Simulation summary

Ca3 In12 Mg1 in P4/mmm, #123 | DFT (LDA) (remark: doubtful) | N(E) within ~0.4 eV of E_F 0.492 states/eV per atom
V8CdIr7 in Fmmm, close pair | DFT-PBEsol | N(E) within ~0.4 eV of E_F 0.916 states/eV per atom